Computed values

Crystal  Symmetry  Case  Method  Calculated band gap [eV]
TiWNiAl5  P2  +3% uniaxial strain along [010]  rSCAN  0.00
CaIn2GeCl6  R3  -  r2SCAN0  5.30
TiTaNi5Pt  Pmm2  -  PBEsol  0.00
HfNb2Si2C5  P3m1  -  HSE06  0.00